Computed values

Q: What does RPBE//rev-vdW-DF2 give for the reaction Ni(tmeda)Cl2* + AlH3* → Ni(tmeda)Cl* + AlH3Cl* on Al-terminated NiAl(100) (tmeda: tetramethylethylenediamine)?
A: The activation barrier from the separately adsorbed reactants is 0.53 eV.

Q: What does LAK ΔSCF on r2SCAN geometries give for an O atom (bonded to 2 Hf at 2.00 to 2.09 Å and 1 Ti at 2.02 Å; 2.7 Å from the defect's centre; 2.0 Å into the monoclinic HfO2(010) from the electrode's outer plane) at an O vacancy (2.2 Å into the monoclinic HfO2(010) from the electrode's outer plane) in a stack of m-HfO₂(010) with TiN(001) top and bottom electrodes (remark: atoms' shifts narrowly missed their lab check; one small model of the interface; the stack has a lower, rebuilt form; the shift's zero is unsure by a few tenths of an eV)?
A: The core-level O 1s binding-energy shift (relative to the mean line 3 to 5.5 Å from the metal in the monoclinic HfO2(010) without the defect) is -0.67 eV.

Q: What does ωB97X-D3(BJ) give for the transition state of the gas-phase ligand exchange HfH2(CH3O)2 + AlH3 → HfH3(CH3O) + AlH2(CH3O) (singlet path)?
A: The Hf-O distance (breaking bond) is 1.95 Å, the Hf-O Mayer bond order (breaking bond) is 0.88, the Al-H distance (breaking bond) is 2.09 Å, the Al-H Mayer bond order (breaking bond) is 0.20, the Hf-H distance (forming bond) is 1.89 Å and the Hf-H Mayer bond order (forming bond) is 0.77.

Task: estimate the RPBE//r2SCAN+rVV10 result for the ligand transfer F* + HBr → Br* + HF, which hands Br to a top Sc atom (originally bonded to 5 F) on ScF3(100) at its fivefold site (1.62 nm² cell) (remark: not checked against measurements).
Answer: energy of the most strongly bound state found (relative to the separated reactants) -0.51 eV and reaction energy (from the most strongly bound state found to the separated products) 0.80 eV

Q: What does r2SCAN+rVV10 give for N₂ on a fluorinated bixbyite In₂O₃(111) slab with 3.4 F in bridging sites per nm² (molecular adsorbate, areal density 0.56 nm⁻²)?
A: The net Bader charge on the adsorbate is 0.01 e and the vacuum level shift on adsorption is -0.11 eV.

Task: estimate the HSE06 hybrid DFT result for Ga_As near the Al₂O₃/cation-terminated In₀.₅Ga₀.₅As(001) interface (depth 5.0 Å into In₀.₅Ga₀.₅As from interface 1 (top cation-terminated In₀.₅Ga₀.₅As(001)/Al₂O₃ interface), bonded to 2 Ga and 2 In) (remark: one site in one model).
Answer: net spin moment (charge state -2) 0.00 μB, length of the Ga atom's shortest bond, to Ga (charge state -2) 2.394 Å and intrinsic atomic orbital (IAO) charge of the Ga atom (charge state -2) -0.46 e

Task: estimate the r2SCAN meta-GGA result for a Ga atom (with a share of the trapped electrons; neighbours O at 1.87, 1.89 and 2.09 Å; nearest metal Zn at 2.47 Å; 1.49 Å from the defect) at an O vacancy (charge 0; the missing O was bonded to 1 In, 2 Ga and 1 Zn; nearest metals Ga at 1.5 Å, Zn at 1.7 Å, Ga at 2.3 Å, In at 2.3 Å and Ga at 3.5 Å) in a-InGaZnO (In:Ga:Zn = 1:4:1) (remark: not checked against measurements; a learned potential made the glass; with the core hole its sign may differ).
Answer: initial-state Ga 1s binding-energy shift (relative to its element's mean in the defect-free film) -0.14 eV and initial-state Ga 1s binding-energy shift (relative to the same atom without the defect) -0.12 eV

Q: What does r2SCAN+rVV10 give for the reaction O-H* + GeF4 → O-GeF3* + HF (first ligand exchange) on SiO₂(101) (α-cristobalite, 4.9 single silanols/nm²) (simulation cell of area 1.63 nm²) (remark: the saddle covers only part of the step; so low a frequency is only rough)?
A: The lower bound on the transition state's imaginary frequency is 33 cm-1.

Task: estimate the rev-vdW-DF2 result for the CoCl₂/CoSi(100) adsorption system (Co/Si-terminated, 6.8 CH₃/nm² preadsorbed) (A = 1.17 nm²) (remark: this method missed its lab check on clean surfaces; the layer rearranges into a higher form than its reference, and a lower one may exist).
Answer: adsorption energy (negative if bound) -2.74 eV and change in adsorption energy from the clean surface (positive if weaker) 1.24 eV

Q: What does LAK on r2SCAN geometries give for an O atom (bonded to 3 Ga and 1 Zn at 1.92 to 2.22 Å) in amorphous oxide of Ga and Zn in the atomic ratio 1:1 (defect-free, melt-quenched sample 5) (remark: such values missed their lab check; a learned potential made the glass)?
A: The quadrupole coupling C_Q of ¹⁷O is 3.55 MHz.

Task: estimate the HSE06 on r2SCAN geometries result for GaAlAs₂ in the P-4m2 structure with 12.5% Zn occupancy of the Ga sublattice (1.4×10²¹ cm⁻³) (atomically ordered alloy, neutral dopants on a regular lattice, r2SCAN cell of the dopant-free crystal, SOC off) (remark: this method missed its lab check).
Answer: rise of the absorption edge 0.390 eV, optical effective mass of the holes 0.495 m_e and unscreened plasma energy 1.95 eV

Task: estimate the RPBE//r2SCAN+rVV10 result for the reaction SiHCl3(g) → SiHCl2* + Cl* (dissociative adsorption) at the two atoms of one dimer (bare Si and bare Si) on 3C-SiC(001)-2×1, otherwise covered with H (surface supercell of 1.52 nm²) (remark: r2SCAN+rVV10 missed its lab check on barriers).
Answer: activation barrier (from the adsorbed state) 0.09 eV, transition-state energy (relative to the separated reactants) 0.38 eV, reverse barrier 2.04 eV and overall barrier (largest rise from any state to a later one) 0.38 eV

Q: What does B2GP-PLYP-D3(BJ)//ωB97X-D3(BJ) give for the gas-phase dissociative electron attachment e⁻ + ScH(OiPr)2 → Sc(OiPr)2 + H⁻ (remark: not checked against measurements)?
A: The thermochemical threshold energy at 0 K is 2.49 eV.

Q: What does rev-vdW-DF2 give for an ordered monolayer of the phosphonic acid C11H25O3P (R-PO(OH)2 → RPO3H* + ½ H2, R = undecyl) on bare Ni(111) surface (grafting density 3.21 molecules/nm², 1 per simulation cell)?
A: The number of gauche bonds in the tails is 0 per cell, the mean number of bonds to the surface is 2 per molecule and the mean bond length from the molecule's O to the surface's Ni is 1.96 Å.

Task: estimate the ωB97M-V/C-PCM//B3LYP-D4 result for the aqueous SiF₃-NHBH₂ + OH⁻ reaction (Si–N cleavage, SiBN cluster model) (3 additional explicit water molecules, 1 M etchant, associative pathway, not the lowest path found) (remark: this method missed its lab check; ωB97M-V's Si-N barriers are far below those from measured etch rates).
Answer: Gibbs energy barrier at 25 °C (largest rise from the reactants or any minimum reached first) 98.4 kJ/mol

Q: What does r2SCAN meta-GGA give for a Zn atom (bonded to 4 O; 3.91 Å from the defect) at interstitial H (charge -1; as a hydroxyl; nearest metals Zn at 2.4 Å, Ga at 2.6 Å, Zn at 2.6 Å, Ga at 2.7 Å and Zn at 2.8 Å) in amorphous In-Ga-Zn oxide (In:Ga:Zn = 1:1:4) (remark: not checked against measurements; a learned potential made the glass; the structure isn't a minimum in HSE06; it may ionize in a larger cell; metals trap two of the electrons, and in HSE06 such forms are almost never as stable as charge +1; includes a lasting rearrangement of the glass; without the cell's charged background, about 0.2 eV higher per unit of positive charge; with the core hole its sign may differ)?
A: The initial-state Zn 1s binding-energy shift (relative to its element's mean in the defect-free film) is 0.41 eV and the initial-state Zn 1s binding-energy shift (relative to the same atom without the defect) is -0.01 eV.